Within r2SCAN, a Ga atom (neighbours O at 1.81, 1.84, 1.86 and 1.87 Å; nearest metal Zn at 2.78 Å; 5.83 Å from the defect) at an O vacancy holding one H (charge 0; as H on metal; the missing O was bonded to 2 Ga and 1 Zn; nearest metals Zn at 1.9 Å, Ga at 2.0 Å, Ga at 2.5 Å, Ga at 2.7 Å and Ga at 3.2 Å) in amorphous gallium zinc oxide with an atomic Ga:Zn ratio of 2:1 (remark: a learned potential made the glass; this form is never the stable one in HSE06) is found to have a net s spin on the atom (in its PAW sphere) of 0.003 electrons, a net p spin on the atom (in its PAW sphere) of 0.003 electrons and a net d spin on the atom (in its PAW sphere) of 0.001 electrons. the gas-phase dissociation tmeda → (CH3)2NCH2CH2N(CH2)CH3 + H (parent molecule: tetramethylethylenediamine) was studied in ωB97M-V//ωB97X-D3(BJ) (remark: not checked against measurements), where its bond dissociation energy at 0 K equals 3.85 eV. the reaction Mo(N(CH3)2)4* + O* → Mo(CH3NCH2)(N(CH3)2)3* + OH* on Mo(110) precovered with 4.6 O per nm² (1.75 nm² cell) was studied in rev-vdW-DF2, where its C-H distance in the transition state (breaking bond) equals 1.49 Å, its H-O distance in the transition state (forming bond) equals 1.19 Å, its magnitude of the transition state's imaginary frequency (rigid slab) equals 1214 cm-1, its net Bader charge on the adsorbate in the transition state equals -1.29 e and its zero-point correction to the forward barrier equals -0.12 eV. Within r2SCAN ΔSCF on r2SCAN+rVV10 geometries, a Si atom (in C4H12NO3Si; bonded to N and 2 C, and to O of the surface) of the adsorbed product of the step O-SiMe2(NMe2)* + O3 → O-SiMe(NMe2)(CH2-OOOH)* (earlier: SiMe2(NMe2)2 binds at O-H and loses NMe2 as HNMe2) on (101) surface of α-cristobalite SiO$_2$ with a single-silanol density of 4.9 nm⁻² (coverage 0.61 per nm²) (remark: its lab check passed, but had no case like this; the product may have lower forms) is found to have a core-level Si 2p3/2 binding energy (from the vacuum level of the adsorbate-free surface, calibrated to one measured line) of 107.20 eV, a core-level Si 2p3/2 binding-energy shift (relative to the substrate's own line) of -1.45 eV, an initial-state part of the Si 2p3/2 shift (relative to the substrate's own line) of -1.05 eV and a final-state (screening) part of the Si 2p3/2 shift (relative to the substrate's own line) of -0.40 eV. Within r2SCAN+rVV10//rev-vdW-DF2, H atom transfer from adsorbed CH$_3$CH$_2$CH to the Si-terminated NiSi$_2$(111) surface, leaving CH$_3$CH$_2$C* (remark: not checked against measurements) is found to have a reaction energy (each species adsorbed separately) of 0.61 eV. Within r2SCAN, H migration by the interstitial mechanism in HfC in Fm-3m (at the highest saddle for diffusion in three dimensions, H next to 4 C and 4 Hf) is found to have a Bader charge of H of -0.24 e and a Bader volume of H of 3.2 Å³. Within r2SCAN, interstitial C in beta-Ga2O3 in C2/m (net spin 1 μB at charge +3 and 0 μB at charge +2, in a metastable form at charge +3) (remark: one charge is never the lowest (negative U); one vibration describes it poorly; such values missed their lab check) is found to have an effective phonon energy (charge +3, along the +3/+2 configuration coordinate) of 32 meV, a Huang Rhys factor (charge +2, from the geometry of charge +3) of 45 and an effective phonon energy (charge +2, along the +3/+2 configuration coordinate) of 44 meV. Within HSEsol, the Li$_{Zn}$–Zn$_{Ga}$ pair in InGaZnO$_4$ in P2/m (with its cations ordered, in its lowest form at each charge) (remark: not checked against measurements) is found to have a lowest principal value of the elastic dipole (positive if it expands the crystal) (charge 0) of 2.5 eV, a middle principal value of the elastic dipole (positive if it expands the crystal) (charge 0) of 4.7 eV and a highest principal value of the elastic dipole (positive if it expands the crystal) (charge 0) of 12.9 eV. the gas-phase dissociation TiH(NHMe)3 → TiH(NHMe)2 + NHMe was studied in PBE0-D3(BJ)//ωB97X-D3(BJ) (remark: not checked against measurements), where its bond dissociation energy at 0 K equals 3.50 eV. the aqueous cleavage of the Si-O bond of Si(OSiH3)(OH)2-OSiH3 (a cluster model of SiO2) by water (helped by NH4⁺) (3 further explicit waters, etchant at 1 mol/L, an alternative to the lowest path found, associative path) was studied in ωB97M-V/SMD//B3LYP-D4 (remark: this method missed its lab check), where its Gibbs energy barrier at 25 °C (largest rise from the reactants or any minimum reached first) equals 95.1 kJ/mol. An O atom (bonded to 3 In; 3.59 Å from the defect) at interstitial H (charge -1; as a hydroxyl; nearest metals In at 2.3 Å, In at 2.4 Å, In at 2.4 Å, In at 2.8 Å and In at 2.9 Å) in amorphous In-Ga-Zn oxide (In:Ga:Zn = 3:1:2) was studied in r2SCAN (remark: not checked against measurements; a learned potential made the glass; it may ionize in a larger cell; metals trap two of the electrons, and in HSE06 such forms are almost never as stable as charge +1; without the cell's charged background, about 0.2 eV higher per unit of positive charge; with the core hole its sign may differ), where its initial-state O 1s binding-energy shift (relative to its element's mean in the defect-free film) equals -0.74 eV and its initial-state O 1s binding-energy shift (relative to the same atom without the defect) equals -0.08 eV. Within r2SCAN molecular dynamics, the O PKA in HfO$_2$ (monoclinic baddeleyite structure, axes a < b < c, β = 99°, bonded to 4 Hf, 192-atom cell at 0 K, kicked about 3° off [010], 48° from pointing at a bonded neighbour, on a line that passes 0.4 Å from the O atom 2.7 Å ahead) (remark: may be off, as a trajectory didn't conserve energy well) is found to have a greatest kinetic energy of any other atom (after a recoil of 24.8 eV) of 5.4 eV. the reaction Hf(N(CH3)2)2(NH2)* → Hf(N(CH3)2)2(NH)* + H* on Hf/N-terminated HfN(100) was studied in rev-vdW-DF2 (remark: this method puts whole depositions too far uphill; the program warned about an electronic state), where its reaction energy (each species adsorbed separately) equals -0.58 eV. Within LAK on r2SCAN geometries, an O atom (bonded to 1 In, 1 Ga and 2 Zn; 2.82 Å from the defect) at interstitial H (charge -1; as H on metal; nearest metals Zn at 1.7 Å, In at 2.0 Å, In at 2.6 Å, Zn at 3.0 Å and Ga at 3.1 Å) in a-InGaZnO (In:Ga:Zn = 5:1:6) (remark: such values missed their lab check; a learned potential made the glass; usually not the lowest form at this charge) is found to have a quadrupole coupling C_Q of ¹⁷O of -2.86 MHz. the gas-phase reaction Li(NEtMe) → LiH + MeN=CHMe was studied in ωB97M-V//PBE0-D3(BJ) (remark: not checked against measurements; the saddle lies below the separated products), where its activation enthalpy at 298 K (one step) equals 80.4 kJ/mol, its Gibbs energy of activation at 298 K and 1 bar (one step) equals 79 kJ/mol, its Gibbs energy of activation at 500 K and 1 bar (one step) equals 78 kJ/mol and its Gibbs energy of activation at 700 K and 1 bar (one step) equals 76 kJ/mol. Within HSE06, N on O's site in amorphous In-Zn oxide (In:Zn = 1:3) (at an O site originally bonded to Zn at 1.97 Å, Zn at 1.99 Å, Zn at 2.06 Å, In at 2.22 Å) (remark: a learned potential made the glass; not checked against measurements, and a related check on crystals missed; a single hole may be bound too weakly; one site in one model) is found to have a transition level below conduction band (+1/0) of 0.63 eV, a transition level below conduction band (0/-1) of 0.87 eV, a transition level above valence band (+1/0) of 1.51 eV and a transition level above valence band (0/-1) of 1.27 eV. Within r2SCAN+rVV10, SiCl$_4$ on Si$_{0.5}$Ge$_{0.5}$(100) whose Si–Ge dimers carry OH on Si and H on Ge, alternating sides along the row (coverage 0.82 per nm², intact) (remark: one random arrangement of the alloy) is found to have a shortest hydrogen bond (O-H···Cl, from the surface's H to the acceptor) of 2.57 Å and a largest change in Si-Cl bond length on adsorption of 0.009 Å. Within ωB97M-V//ωB97X-D3(BJ), gaseous MnI(CO)3⁻ (anion of: tricarbonyliodomanganese) is found to have a ground-state spin multiplicity of 2. Within harmonic transition-state theory on RPBE//rev-vdW-DF2, the loss of one H atom from adsorbed N$_2$H$_4$ to the Ru(10$\bar{1}$5) surface, leaving NH$_2$NH* and H* is found to have a log10 of the forward rate constant in s⁻¹ (200 °C) of 6.7, a log10 of the forward rate constant in s⁻¹ (300 °C) of 7.8, a log10 of the forward rate constant in s⁻¹ (400 °C) of 8.6, a log10 of the backward rate constant in s⁻¹ (300 °C, per site at unit coverages) of 3.6 and a log10 of the reaction probability per collision from the gas (300 °C) of -0.1. CoSi$_2$ in Fm$\bar{3}$m (fluorite-type structure, in tension along [111], other stresses relaxed) was studied in PBEsol (remark: the same calculation in r2SCAN missed its lab check; in r2SCAN an instability sets in before the peak), where its ideal tensile strength (first peak of the true stress) equals 34.5 GPa. The S$_{Si}$–Te$_{Si}$ pair in c-Si (charge 0, atom: S with 3 Si at 2.31 Å, part of the defect) was studied in HSE06 ΔSCF on r2SCAN geometries (remark: such values missed their lab check, which had only other elements; one k-point can split like atoms by about 0.3 eV; less sure, as charge may have moved towards the hole), where its core-level S 2p binding-energy shift (relative to S on Si's site at charge 0) equals -0.76 eV. Within PBE0-D3(BJ), the gas-phase reaction W2Cl10 → 2 WCl5 (remark: not checked against measurements; spin-orbit coupling is treated only roughly; a ground state's spin is unsure) is found to have a dissociation enthalpy at 298 K of 71.9 kJ/mol and a reaction entropy at 298 K and 1 bar of 199 J/(mol K). the reaction CH3CH2CH* → CH3CH2C* + H* on Si-terminated ZrSi2(021) (axes c < a < b) was studied in RPBE//rev-vdW-DF2 (remark: not checked against measurements), where its reaction energy (each species adsorbed separately) equals -0.18 eV. the gas-phase reaction Ga(nPr)3 → GaH(nPr)2 + propene was studied in ωB97M(2)//PBE0-D3(BJ) (remark: not checked against measurements), where its reaction enthalpy at 298 K equals 106.0 kJ/mol.